SrMnZr7O16 (P1) by r2SCAN0 => ΔEf -3.62 eV per atom
Sc5O2 (C2/m) by r2SCAN+rVV10 => ΔEf -1.82 eV per atom
Na2HoMoO4(AsO4) (Ibca, #73) by r²SCAN => ΔEf -2.40 eV per atom
AgCdInS3 (I-42d, #122) by r²SCAN => ΔEf -0.65 eV per atom